DFT results

According to HISS, F_O in amorphous In-Ga-Zn-O (In:Ga:Zn = 3:2:1) (at an O site originally bonded to Ga at 1.88 Å, Ga at 1.89 Å, In at 2.25 Å, In at 2.29 Å) (remark: a learned potential made the glass; not checked against measurements; one site in one model) has a Fermi level, counted upwards from the conduction band minimum, at which the ion takes two electrons and parts into a neutral O vacancy and a distant ion (charge +1) of 0.36 eV.
At the DD-PBE0 on HSE06 geometries level, an oxygen self-interstitial neighboring niobium incorporated on the hafnium sublattice in m-HfO2 (charge 0, spin 1/2, about C1 symmetry, nucleus: Nb with 7 O at 1.93 to 2.33 Å, part of the defect, 3.66 Å from the atom with the most spin) (remark: transition-metal guests' couplings missed their lab check; this charge is never the stable one) shows an isotropic ⁹³Nb hyperfine coupling a of 0.14 MHz and an axial ⁹³Nb hyperfine coupling b (A∥ = a + 2b) of 0.36 MHz.